DFT results

compound; space group; method; result
CeHfAsO6; P312; r2SCAN; "ρ 6.82 g/cm³; signed distance to the hull of all other phases (positive above) 149 meV atom⁻¹; cohesive energy Ec 6.18 eV/atom"
ScBeSi; P-6m2; PBEsol; intrinsic resistivity at 300 K 13 uOhm cm